Calculated properties

| crystal | symmetry | theory | hull distance [meV per atom] | E_coh [eV/atom] | crystal density [g cm⁻³] |
|---|---|---|---|---|---|
| C16H20Mo6N6NiO22 | No. 2 | r2SCAN+rVV10 | 152 | 5.14 | 2.95 |